Calculated properties

PBE run on arsenic telluride (As2Te3), S(As) defect (3-fold site) in a sheet, 25% S substitution finished: calculated gap between filled and empty levels = 0.000 eV
PBE run on Ga4P2AsSb in R3m finished: lattice constant a = 4.063 Å, lattice constant c = 39.87 Å
PBEsol run on Co2Al3 in C2/m, (100) facet, slab thickness = 11.1 Å finished: density of states within about 0.2 eV of the Fermi level = 0.591 states/eV per atom
PBEsol run on NiCuAl3 in P-3m1, Li(Cu) defect, substituted fraction x = 1/6 finished: substitution energy = 0.76 eV
CHGNet 0.3.0 (machine-learned potential) run on Rb2SiBrI5 in I4mm, (100) facet, slab thickness = 3.9 Å finished: surface energy = 0.05 J/m2
rev-vdW-DF2 run on SnBiSbTe4 in R3m, Zr(Bi) defect, substituted fraction x = 1/4 finished: lattice constant a = 4.403 Å, lattice constant c = 41.47 Å, mean distance from the doped site to its 6 nearest neighbours = 2.956 Å, change in volume per atom = -0.551 %
PBEsol run on In2Al3P3As2 in R3m, (11-20) facet, slab thickness = 8.1 Å finished: mean distance to the nearest neighbour = 2.398 Å, distance between the film's outermost nuclei = 6.754 Å, shortest distance between two atoms = 2.318 Å
PBE run on Zn2SnGeO6 in R3, Va(Ge)^{0} defect, 40-atom supercell finished: mean outward shift of the defect site's first shell of neighbours = 0.191 Å, largest shift of a host atom = 0.389 Å